DFT results

PdAgAuSn2 [P4/nmm, no. 129] | r²SCAN | density of states at the Fermi level with spin-orbit coupling 0.33 per eV per atom